{"formula": "monoclinic AgSCN", "xc": "r²SCAN", "magnetization M [Bohr magnetons per atom]": 0.00}
{"formula": "Ag3Zn4F12", "sg": "Im-3", "xc": "r²SCAN", "remark": "the magnetic order is undecided", "magnetization M [Bohr magnetons per atom]": 0.05}